Computed values

[DFT-r2SCAN] Ta3W2PdSb (tantalum tungsten palladium antimonide) (space group I4/mmm): theoretical density = 14.39 g/cm^3, ΔE vs. competing phases = 102 meV per atom, atomisation energy per atom = 6.75 eV per atom, D(EF) = 0.56 per eV per atom
[DFT-r2SCAN] HfVGe (hafnium vanadium germanide) (space group I4/mmm): theoretical density = 10.06 g/cm^3, ΔE vs. competing phases = -71 meV per atom, atomisation energy per atom = 5.66 eV per atom, D(EF) = 0.33 per eV per atom
[DFT (LDA)] Sr2Pt5B2 (strontium platinum boride) (space group P4/mmm): theoretical density = 12.73 g/cm^3, ΔE vs. competing phases = 199 meV per atom, D(EF) = 0.32 per eV per atom
[DFT-r2SCAN] Zn(OH)F (space group Pnma): theoretical density = 4.51 g/cm^3, ΔE vs. competing phases = 25 meV per atom, atomisation energy per atom = 3.67 eV per atom
[DFT-r2SCAN] Mg2ZrSn2Se8 (space group P212121): theoretical density = 4.90 g/cm^3, ΔE vs. competing phases = 51 meV per atom, atomisation energy per atom = 3.72 eV per atom
[r2SCAN+rVV10] Zr5Se8 (space group Cm): theoretical density = 5.89 g/cm^3, ΔE vs. competing phases = 78 meV per atom, atomisation energy per atom = 5.48 eV per atom, D(EF) = 0.45 per eV per atom
[DFT-r2SCAN] Ni5AlSiTe2 (space group I4mm): theoretical density = 7.56 g/cm^3, ΔE vs. competing phases = 101 meV per atom, atomisation energy per atom = 4.34 eV per atom, D(EF) = 0.46 per eV per atom
[DFT-r2SCAN] LaCdB5O10 (space group P2_1/c): theoretical density = 4.62 g/cm^3, ΔE vs. competing phases = -15 meV per atom, atomisation energy per atom = 6.49 eV per atom
[DFT-r2SCAN] wadsleyite (Mg2SiO4): theoretical density = 3.49 g/cm^3, ΔE vs. competing phases = 37 meV per atom, atomisation energy per atom = 5.81 eV per atom; vs experimental value: density 3.47 g/cm³ (wadsleyite)
[r2SCAN+rVV10] ordered ZnSn0.5Ge0.5N2 (space group Pmn2_1): theoretical density = 6.41 g/cm^3, ΔE vs. competing phases = 10 meV per atom, atomisation energy per atom = 4.02 eV per atom
[r2SCAN+D4] PtAuSe4 (platinum gold selenide) (space group P2/m): theoretical density = 9.04 g/cm^3, ΔE vs. competing phases = 38 meV per atom, D(EF) = 0.43 per eV per atom
[DFT-r2SCAN] SrLaAlGeO6 (space group P4/nmm): theoretical density = 6.38 g/cm^3, atomisation energy per atom = 6.08 eV per atom
[DFT-r2SCAN] Sc2S3 (scandium sulfide) (space group Pnma): theoretical density = 3.36 g/cm^3, ΔE vs. competing phases = 114 meV per atom, atomisation energy per atom = 5.47 eV per atom; vs experimental value: Sc2S3 (Fddd): density 2.91 g/cm³, cohesive energy 5.71 eV per atom (heats of formation)
[DFT-r2SCAN] Y2(CN2)3 (space group C2/m): theoretical density = 3.53 g/cm^3, ΔE vs. competing phases = -217 meV per atom, atomisation energy per atom = 6.37 eV per atom
[DFT-r2SCAN] PbAl2O4 (space group P1): theoretical density = 5.13 g/cm^3, ΔE vs. competing phases = 49 meV per atom, atomisation energy per atom = 5.72 eV per atom; vs experimental value: PbAl2O4 (P21): density 5.64 g/cm³
[DFT-r2SCAN] YSc4N5 (yttrium scandium nitride) (space group R-3m): theoretical density = 4.68 g/cm^3, ΔE vs. competing phases = 40 meV per atom, atomisation energy per atom = 6.51 eV per atom